Computed values

According to rev-vdW-DF2, CCHCHCHCHC adsorbed on Ru(0001) has a shortest C-Ru distance (adsorbate C, surface Ru) of 1.98 Å and a d_max(C-C) within the adsorbate of 1.46 Å.